{"compound": "hydroxylated rutile SnO2(110), with 4.7 terminal OH and 4.7 bridging OH per nm²", "system": "surface O atom (bonded to Sn, and to Sn of the adsorbate; accepting an H bond from O; level with the adsorbate-free surface's top heavy atom) beside the adsorbed product of the step (O)2Sn(NMe2)2* + H2O → (O)2Sn(NMe2)(OH)* + HNMe2 (earlier: Sn(NMe2)4 binds at O-H and loses NMe2 as HNMe2, then the grafted group loses NMe2 as HNMe2 to another O-H), coverage 0.78 per nm²", "method": "r2SCAN+rVV10", "remark": "one NMe2 had taken a further hydrogen beforehand, which the equation doesn't show; the product may have lower forms", "bonded O–Sn distance [Å]": 1.99, "oxygen–tin bond distance to the adsorbate [Å]": 1.94, "length of the hydrogen bond accepted from oxygen, measured between H and the acceptor [Å]": 2.22}